First-principles data

## AlCl3 adsorbed on Cu(111)
optB88-vdW//rev-vdW-DF2 results
remark: the same calculation in rev-vdW-DF2 missed its lab check on binding energies
harmonic free energy of adsorption at 10 Pa (200 °C): -0.15 eV
harmonic free energy of adsorption at 10 Pa (300 °C): 0.08 eV
harmonic free energy of adsorption at 10 Pa (400 °C): 0.31 eV

## CH₃CH(CH₃)CH(CH₃)CH₃* on mixed Ru/Si-terminated RuSi(110) (CsCl structure)
r²SCAN+rVV10//rev-vdW-DF2 results
remark: the same calculation in rev-vdW-DF2 missed its lab check on binding energies
harmonic free energy of adsorption at 10 Pa (200 °C): 0.49 eV
harmonic free energy of adsorption at 10 Pa (300 °C): 0.74 eV
harmonic free energy of adsorption at 10 Pa (400 °C): 0.98 eV

## Al(CH₃CH(CH₂)CH₃)I2 bound to the Al termination of γ-TiAl(110)
RPBE//rev-vdW-DF2 results
remark: the same calculation in rev-vdW-DF2 missed its lab check on binding energies; some starts fell apart, so it may be short-lived
harmonic free energy of adsorption at 10 Pa (200 °C): 0.59 eV
harmonic free energy of adsorption at 10 Pa (300 °C): 0.88 eV
harmonic free energy of adsorption at 10 Pa (400 °C): 1.16 eV

## SiH₃I surface species on C54-TiSi₂(131) with Si and Ti in the outermost layer (axis lengths a < b < c)
RPBE//rev-vdW-DF2 results
remark: the same calculation in rev-vdW-DF2 missed its lab check on binding energies; some starts fell apart, so it may be short-lived
harmonic free energy of adsorption at 10 Pa (200 °C): 0.45 eV
harmonic free energy of adsorption at 10 Pa (300 °C): 0.70 eV
harmonic free energy of adsorption at 10 Pa (400 °C): 0.95 eV

## Ir(EtCp)(cod) adsorbed on Ir(111), cod: 1,5-cyclooctadiene
optB88-vdW//rev-vdW-DF2 results
remark: the same calculation in rev-vdW-DF2 missed its lab check on binding energies
harmonic free energy of adsorption at 10 Pa (200 °C): -0.04 eV
harmonic free energy of adsorption at 10 Pa (300 °C): 0.25 eV
harmonic free energy of adsorption at 10 Pa (400 °C): 0.53 eV

## Si(CH₃)₃(OH) on Ru(0001)
optB88-vdW//rev-vdW-DF2 results
remark: the same calculation in rev-vdW-DF2 missed its lab check on binding energies
harmonic free energy of adsorption at 10 Pa (200 °C): 0.25 eV
harmonic free energy of adsorption at 10 Pa (300 °C): 0.50 eV
harmonic free energy of adsorption at 10 Pa (400 °C): 0.74 eV

## adsorbed cyclo[CH₂CH₂CH₂CH₂CH₂CH₂CH₂CH₂] on the Al-terminated θ-CuAl₂(001) surface
rev-vdW-DF2 results
remark: this method missed its lab check on binding energies
harmonic free energy of adsorption at 10 Pa (200 °C): 0.67 eV
harmonic free energy of adsorption at 10 Pa (300 °C): 0.91 eV
harmonic free energy of adsorption at 10 Pa (400 °C): 1.15 eV

## SiBrI₃* on Si-terminated t-MoSi₂(112)
r²SCAN+rVV10//rev-vdW-DF2 results
remark: the same calculation in rev-vdW-DF2 missed its lab check on binding energies
harmonic free energy of adsorption at 10 Pa (200 °C): 0.54 eV
harmonic free energy of adsorption at 10 Pa (300 °C): 0.80 eV
harmonic free energy of adsorption at 10 Pa (400 °C): 1.07 eV

## Rh(EtCp)(chd) adsorbed on Rh(211), chd: 1,3-cyclohexadiene
r²SCAN+rVV10//rev-vdW-DF2 results
remark: the same calculation in rev-vdW-DF2 missed its lab check on binding energies; the slab's lower magnetic state isn't used
harmonic free energy of adsorption at 10 Pa (200 °C): -2.91 eV
harmonic free energy of adsorption at 10 Pa (300 °C): -2.60 eV
harmonic free energy of adsorption at 10 Pa (400 °C): -2.30 eV

## CH₃CH₂CH₃ adsorbed on the N/Ti termination of TiN(100)
rev-vdW-DF2 results
remark: this method missed its lab check on binding energies
harmonic free energy of adsorption at 10 Pa (200 °C): 0.76 eV
harmonic free energy of adsorption at 10 Pa (300 °C): 0.98 eV
harmonic free energy of adsorption at 10 Pa (400 °C): 1.19 eV

## CH₃N(CH₃)CH₂C(CH₃)O adspecies on the Si termination of NiSi₂(111)
rev-vdW-DF2 results
remark: this method missed its lab check on binding energies
harmonic free energy of adsorption at 10 Pa (200 °C): -0.24 eV
harmonic free energy of adsorption at 10 Pa (300 °C): 0.10 eV
harmonic free energy of adsorption at 10 Pa (400 °C): 0.43 eV

## AlH2Cp adsorbed on Al/Co-terminated CoAl(110)
optB88-vdW//rev-vdW-DF2 results
remark: the same calculation in rev-vdW-DF2 missed its lab check on binding energies
harmonic free energy of adsorption at 10 Pa (200 °C): -2.11 eV
harmonic free energy of adsorption at 10 Pa (300 °C): -1.80 eV
harmonic free energy of adsorption at 10 Pa (400 °C): -1.50 eV

## CH₃NCH₂ on W(110)
optB88-vdW//rev-vdW-DF2 results
remark: the same calculation in rev-vdW-DF2 missed its lab check on binding energies
harmonic free energy of adsorption at 10 Pa (200 °C): -1.39 eV
harmonic free energy of adsorption at 10 Pa (300 °C): -1.11 eV
harmonic free energy of adsorption at 10 Pa (400 °C): -0.84 eV

## SiH₂Cl₂ adspecies on the Si termination of CoSi₂(111)
rev-vdW-DF2 results
remark: this method missed its lab check on binding energies
harmonic free energy of adsorption at 10 Pa (200 °C): 0.81 eV
harmonic free energy of adsorption at 10 Pa (300 °C): 1.04 eV
harmonic free energy of adsorption at 10 Pa (400 °C): 1.26 eV

## Al(CH₂CHCH₂)(C₂H₅)₂ adsorbed on the Al/Ir termination of IrAl(110)
optB88-vdW//rev-vdW-DF2 results
remark: the same calculation in rev-vdW-DF2 missed its lab check on binding energies
harmonic free energy of adsorption at 10 Pa (200 °C): -1.17 eV
harmonic free energy of adsorption at 10 Pa (300 °C): -0.84 eV
harmonic free energy of adsorption at 10 Pa (400 °C): -0.51 eV

## CH₃CH₂CH₃ adsorbed on Si-terminated PtSi(011) (axes b < a < c)
r²SCAN+rVV10//rev-vdW-DF2 results
remark: the same calculation in rev-vdW-DF2 missed its lab check on binding energies
harmonic free energy of adsorption at 10 Pa (200 °C): 0.72 eV
harmonic free energy of adsorption at 10 Pa (300 °C): 0.93 eV
harmonic free energy of adsorption at 10 Pa (400 °C): 1.13 eV

## MoOI₃ on Mo(321)
RPBE//rev-vdW-DF2 results
remark: the same calculation in rev-vdW-DF2 missed its lab check on binding energies; a pose with a barely broken bond is lower; some starts fell apart, so it may be short-lived
harmonic free energy of adsorption at 10 Pa (200 °C): -3.68 eV
harmonic free energy of adsorption at 10 Pa (300 °C): -3.37 eV
harmonic free energy of adsorption at 10 Pa (400 °C): -3.06 eV

## SiBr₄* on Si-terminated t-WSi₂(112)
rev-vdW-DF2 results
remark: this method missed its lab check on binding energies
harmonic free energy of adsorption at 10 Pa (200 °C): 0.75 eV
harmonic free energy of adsorption at 10 Pa (300 °C): 1.00 eV
harmonic free energy of adsorption at 10 Pa (400 °C): 1.25 eV

## AlBr₂Cl adspecies on the Al termination of Al₃Ta(110)
r²SCAN+rVV10//rev-vdW-DF2 results
remark: the same calculation in rev-vdW-DF2 missed its lab check on binding energies
harmonic free energy of adsorption at 10 Pa (200 °C): -1.17 eV
harmonic free energy of adsorption at 10 Pa (300 °C): -0.91 eV
harmonic free energy of adsorption at 10 Pa (400 °C): -0.64 eV

## Al(CH₃CH(CH₂)CH₃)2(acac)(ads) on NiAl(110) (Al/Ni termination), acac: acetylacetonate
r²SCAN+rVV10//rev-vdW-DF2 results
remark: the same calculation in rev-vdW-DF2 missed its lab check on binding energies
harmonic free energy of adsorption at 10 Pa (200 °C): 0.22 eV
harmonic free energy of adsorption at 10 Pa (300 °C): 0.57 eV
harmonic free energy of adsorption at 10 Pa (400 °C): 0.93 eV

## AlHCl₂ adspecies on the Al termination of Al₃Ti(110)
optB88-vdW//rev-vdW-DF2 results
remark: the same calculation in rev-vdW-DF2 missed its lab check on binding energies
harmonic free energy of adsorption at 10 Pa (200 °C): -0.60 eV
harmonic free energy of adsorption at 10 Pa (300 °C): -0.34 eV
harmonic free energy of adsorption at 10 Pa (400 °C): -0.08 eV

## MoO₂I₂ adspecies on the Si termination of Mo₃Si(110)
rev-vdW-DF2 results
remark: this method missed its lab check on binding energies
harmonic free energy of adsorption at 10 Pa (200 °C): -2.42 eV
harmonic free energy of adsorption at 10 Pa (300 °C): -2.11 eV
harmonic free energy of adsorption at 10 Pa (400 °C): -1.81 eV

## cyclo[CH₂CH₂CH₂CH₂CH₂] adsorbate on the Ni-terminated δ-Ni₂Si(100) facet (axes b < a < c)
rev-vdW-DF2 results
remark: this method missed its lab check on binding energies
harmonic free energy of adsorption at 10 Pa (200 °C): 0.47 eV
harmonic free energy of adsorption at 10 Pa (300 °C): 0.71 eV
harmonic free energy of adsorption at 10 Pa (400 °C): 0.94 eV

## TaCl3 adsorbed on N-terminated ε-TaN(10-11)
optB88-vdW//rev-vdW-DF2 results
remark: the same calculation in rev-vdW-DF2 missed its lab check on binding energies
harmonic free energy of adsorption at 10 Pa (200 °C): -4.33 eV
harmonic free energy of adsorption at 10 Pa (300 °C): -4.06 eV
harmonic free energy of adsorption at 10 Pa (400 °C): -3.79 eV

## CH₃NH₂* on ScSi(010) (Sc/Si termination, cell with c < a < b)
r²SCAN+rVV10//rev-vdW-DF2 results
remark: the same calculation in rev-vdW-DF2 missed its lab check on binding energies; the program warned about an electronic state
harmonic free energy of adsorption at 10 Pa (200 °C): -0.04 eV
harmonic free energy of adsorption at 10 Pa (300 °C): 0.19 eV
harmonic free energy of adsorption at 10 Pa (400 °C): 0.42 eV

## HCHO adsorbed on Co/Si-terminated CoSi(100)
optB88-vdW//rev-vdW-DF2 results
remark: the same calculation in rev-vdW-DF2 missed its lab check on binding energies
harmonic free energy of adsorption at 10 Pa (200 °C): -0.17 eV
harmonic free energy of adsorption at 10 Pa (300 °C): 0.09 eV
harmonic free energy of adsorption at 10 Pa (400 °C): 0.34 eV

## cyclo[CH₂CH₂CH₂CH₂CH₂]* on Si-terminated TaSi₂(10-12)
r²SCAN+rVV10//rev-vdW-DF2 results
remark: the same calculation in rev-vdW-DF2 missed its lab check on binding energies
harmonic free energy of adsorption at 10 Pa (200 °C): 0.69 eV
harmonic free energy of adsorption at 10 Pa (300 °C): 0.92 eV
harmonic free energy of adsorption at 10 Pa (400 °C): 1.14 eV

## C2H2 adsorbed on Hf/N-terminated HfN(100)
optB88-vdW//rev-vdW-DF2 results
remark: the same calculation in rev-vdW-DF2 missed its lab check on binding energies; the program warned about an electronic state
harmonic free energy of adsorption at 10 Pa (200 °C): -0.79 eV
harmonic free energy of adsorption at 10 Pa (300 °C): -0.54 eV
harmonic free energy of adsorption at 10 Pa (400 °C): -0.30 eV

## CH₂CHNH₂/NiSi(010) (Ni/Si-terminated, axis convention b < a < c)
r²SCAN+rVV10//rev-vdW-DF2 results
remark: the same calculation in rev-vdW-DF2 missed its lab check on binding energies
harmonic free energy of adsorption at 10 Pa (200 °C): -1.33 eV
harmonic free energy of adsorption at 10 Pa (300 °C): -1.03 eV
harmonic free energy of adsorption at 10 Pa (400 °C): -0.73 eV

## HiPr-amd adsorbed on Co(0001), HiPr-amd: N,N'-diisopropylacetamidine
rev-vdW-DF2 results
remark: this method missed its lab check on binding energies
harmonic free energy of adsorption at 10 Pa (200 °C): 0.11 eV
harmonic free energy of adsorption at 10 Pa (300 °C): 0.44 eV
harmonic free energy of adsorption at 10 Pa (400 °C): 0.78 eV

## SiH₃F adsorbed on the Si/Ti termination of Ti₅Si₃(0001)
rev-vdW-DF2 results
remark: this method missed its lab check on binding energies; the program warned about an electronic state
harmonic free energy of adsorption at 10 Pa (200 °C): -1.28 eV
harmonic free energy of adsorption at 10 Pa (300 °C): -1.02 eV
harmonic free energy of adsorption at 10 Pa (400 °C): -0.77 eV

## atomically adsorbed bromine on the silicon-terminated (210) face of HfSi (indexed with b < c < a)
RPBE//rev-vdW-DF2 results
remark: the same calculation in rev-vdW-DF2 missed its lab check on binding energies
harmonic free energy of adsorption at 10 Pa (200 °C): -2.12 eV
harmonic free energy of adsorption at 10 Pa (300 °C): -1.92 eV
harmonic free energy of adsorption at 10 Pa (400 °C): -1.72 eV